At the HSE06 level, Mg substituting for Zn neighboring a Zn-on-Ga antisite defect in monoclinic indium gallium zinc oxide in P2/m, No. 10 (Ga and Zn ordered in rows, charge 0, spin 1/2, about C1 symmetry, nucleus: O with 1 Ga at 1.94 Å, 1 Mg at 2.04 Å and 1 Zn at 2.08 Å, with the most spin) shows an isotropic ¹⁷O HFCC of -51.2 MHz, an A_dip(¹⁷O) (A∥ = A_iso + 2A_dip) of -120 MHz, a nuclear quadrupole coupling constant of ¹⁷O of -12.7 MHz, an EFG asymmetry parameter η of 0.28, a N↑ − N↓ in the atom's Voronoi cell of 0.782 electrons and an atomic s spin population ρ_s (PAW sphere) of 0.012 electrons.
At the r2SCAN on HSE06 geometries level, Ge substituting for Si neighboring N substituting for O in α-quartz silicon dioxide (charge 0, spin 1/2, about C1 symmetry, nucleus: O with 2 Si at 1.60 to 1.61 Å, 2.66 Å from the atom with the most spin) (remark: in a test radical the isotropic part was over 25% off the all-electron value) shows an isotropic ¹⁷O HFCC of -3.71 MHz and an A_dip(¹⁷O) (A∥ = A_iso + 2A_dip) of -1.60 MHz.
According to PBEsol on HSE06 geometries, P substituting for O in cubic magnesia in Fm-3m, No. 225 (charge +2, spin 1/2, about C2 symmetry, nucleus: O with 6 Mg at 2.09 to 2.20 Å, 2.81 Å from the atom with the most spin, mean of 2 alike) (remark: this charge is never the stable one) has an isotropic ¹⁷O HFCC of -11.6 MHz, an A_dip(¹⁷O) (A∥ = A_iso + 2A_dip) of -9.21 MHz, a nuclear quadrupole coupling constant of ¹⁷O of 1.07 MHz and a N↑ − N↓ in the atom's Voronoi cell of 0.059 electrons.
According to r2SCAN on HSE06 geometries, interstitial B in monoclinic hafnium dioxide (charge 0, spin 1/2, about C1 symmetry, nucleus: O with 3 Hf at 2.01 to 2.11 Å, 2.63 Å from the atom with the most spin) (remark: this charge is never the stable one; in a test radical the isotropic part was over 25% off the all-electron value) has an isotropic ¹⁷O HFCC of -14.5 MHz and an A_dip(¹⁷O) (A∥ = A_iso + 2A_dip) of -3.37 MHz.
According to HSE06, B substituting for Ge in α-quartz germanium oxide (charge +1, spin 1, about C1 symmetry, nucleus: O with 1 B at 1.56 Å and 1 Ge at 1.90 Å, with the most spin) (remark: a lower, rearranged state exists) has an isotropic ¹⁷O HFCC of -27.1 MHz, an A_dip(¹⁷O) (A∥ = A_iso + 2A_dip) of -64.4 MHz, a N↑ − N↓ in the atom's Voronoi cell of 0.871 electrons, an atomic s spin population ρ_s (PAW sphere) of 0.013 electrons and a net p-electron spin within the atom's projector augmented-wave sphere of 0.702 electrons.
According to HSE06, C on O's site in wurtzite ZnO in P63mc (charge -1, spin 1/2, about C1 symmetry, nucleus: O with 4 Zn at 1.95 to 2.03 Å, 3.24 Å from the atom with the most spin, mean of 2 alike) has an isotropic ¹⁷O HFCC of -12.1 MHz, an A_dip(¹⁷O) (A∥ = A_iso + 2A_dip) of -3.53 MHz, a nuclear quadrupole coupling constant of ¹⁷O of 0.43 MHz, an EFG asymmetry parameter η of 0.56, a N↑ − N↓ in the atom's Voronoi cell of 0.020 electrons and an atomic s spin population ρ_s (PAW sphere) of 0.002 electrons.
According to r2SCAN on HSE06 geometries, C substituting for Al neighboring the O self-interstitial in sapphire (aluminium oxide) (charge 0, spin 1/2, about C1 symmetry, nucleus: O with 3 Al at 1.82 to 1.88 Å and 1 O at 1.84 Å, with the most spin) (remark: this charge is never the stable one; in a test radical the isotropic part was over 25% off the all-electron value) has an isotropic ¹⁷O HFCC of -125 MHz and an A_dip(¹⁷O) (A∥ = A_iso + 2A_dip) of -96.8 MHz.
According to r2SCAN on HSE06 geometries, an O vacancy neighboring an O vacancy in monoclinic zirconium oxide in P21/c, No. 14 (charge -1, spin 1/2, on the O site with 4 Zr at a mean 2.21 Å and the O site with 4 Zr at a mean 2.21 Å, about Ci symmetry, nucleus: O with 3 Zr at 2.05 to 2.13 Å, 3.66 Å from the atom with the most spin, mean of 2 alike) (remark: in a test radical the isotropic part was over 25% off the all-electron value) has an isotropic ¹⁷O HFCC of -4.43 MHz and an A_dip(¹⁷O) (A∥ = A_iso + 2A_dip) of -1.75 MHz.
At the PBEsol on HSE06 geometries level, a vacancy of O in hexagonal La2O3 in P-3m1 (charge -2, spin 1, on the O site with 4 La at a mean 2.39 Å, about C3v symmetry, nucleus: O with 4 La at 2.34 to 2.43 Å, 4.64 Å from the atom with the most spin, mean of 3 alike) shows an isotropic ¹⁷O HFCC of -0.22 MHz, an A_dip(¹⁷O) (A∥ = A_iso + 2A_dip) of -0.80 MHz, a nuclear quadrupole coupling constant of ¹⁷O of -0.63 MHz and a N↑ − N↓ in the atom's Voronoi cell of 0.032 electrons.
At the HSE06 level, Al on Zr's site in HfZrO4 in Pc (polar orthorhombic phase, Hf and Zr in alternate (001) planes, charge 0, spin 1/2, about C1 symmetry, nucleus: O with 1 Al at 1.97 Å, 1 Hf at 2.35 Å and 1 Zr at 2.47 Å, with the most spin) (remark: a lower, rearranged state exists) shows an isotropic ¹⁷O HFCC of -50.8 MHz, an A_dip(¹⁷O) (A∥ = A_iso + 2A_dip) of -124 MHz, a nuclear quadrupole coupling constant of ¹⁷O of -13.4 MHz, an EFG asymmetry parameter η of 0.31, a N↑ − N↓ in the atom's Voronoi cell of 0.826 electrons and an atomic s spin population ρ_s (PAW sphere) of 0.012 electrons.
According to DD-PBE0 on HSE06 geometries, Al substituting for Ti neighboring an O vacancy in rutile titania in P42/mnm, No. 136 (charge +2, spin 1/2, about C1 symmetry, nucleus: O with 3 Ti at 1.89 to 2.01 Å, 2.8 Å from the atom with the most spin, mean of 2 alike) has an isotropic ¹⁷O HFCC of -3.65 MHz, an A_dip(¹⁷O) (A∥ = A_iso + 2A_dip) of -3.84 MHz, a nuclear quadrupole coupling constant of ¹⁷O of 1.52 MHz and a N↑ − N↓ in the atom's Voronoi cell of 0.021 electrons.
According to DD-PBE0 on HSE06 geometries, a substitutional Pt atom neighboring interstitial O in diamond cubic elemental silicon (charge +1, spin 1/2, about Cs symmetry, nucleus: O with 2 Si at 1.61 to 1.62 Å, part of the defect, 2.99 Å from the atom with the most spin) (remark: probably depends on the cell's size) has an isotropic ¹⁷O HFCC of -11.5 MHz, an A_dip(¹⁷O) (A∥ = A_iso + 2A_dip) of -0.19 MHz, a nuclear quadrupole coupling constant of ¹⁷O of -5.06 MHz and a N↑ − N↓ in the atom's Voronoi cell of 0.007 electrons.
According to PBEsol on HSE06 geometries, Mg substituting for In neighboring an In vacancy in bixbyite indium sesquioxide (charge 0, spin 1, on the In site with 6 O at a mean 2.18 Å and the In site with 6 O at a mean 2.19 Å, about C1 symmetry, nucleus: O with 3 In at 2.06 to 2.15 Å, 3.61 Å from the atom with the most spin) has an isotropic ¹⁷O HFCC of -2.93 MHz, an A_dip(¹⁷O) (A∥ = A_iso + 2A_dip) of -4.90 MHz, a nuclear quadrupole coupling constant of ¹⁷O of 5.13 MHz and a N↑ − N↓ in the atom's Voronoi cell of 0.062 electrons.
According to HSE06, As substituting for O in monoclinic gallia (charge +2, spin 1/2, on the O site with 3 Ga at a mean 1.91 Å, about C1 symmetry, nucleus: O with 4 Ga at 1.89 to 2.14 Å, 3.03 Å from the atom with the most spin) (remark: this charge is never the stable one) has an isotropic ¹⁷O HFCC of -16.5 MHz, an A_dip(¹⁷O) (A∥ = A_iso + 2A_dip) of -5.51 MHz, a nuclear quadrupole coupling constant of ¹⁷O of -2.67 MHz, an EFG asymmetry parameter η of 0.20, a N↑ − N↓ in the atom's Voronoi cell of 0.035 electrons and an atomic s spin population ρ_s (PAW sphere) of 0.002 electrons.
According to r2SCAN on HSE06 geometries, an O vacancy neighboring a Sr vacancy in tetragonal strontium titanium oxide (charge +1, spin 1/2, on the O site with 4 Sr and 2 Ti at a mean 2.49 Å, about C1 symmetry, nucleus: O with 2 Ti at 1.87 to 1.94 Å and 3 Sr at 2.77 to 2.84 Å, 2.68 Å from the atom with the most spin) (remark: this charge is never the stable one; some of the distortion may be the host's own; in a test radical the isotropic part was over 25% off the all-electron value) has an isotropic ¹⁷O HFCC of -3.01 MHz and an A_dip(¹⁷O) (A∥ = A_iso + 2A_dip) of -3.70 MHz.